formula, symmetry, method, saturation magnetization [T]
C15H24CrN3, R3, r2SCAN+rVV10, 0.095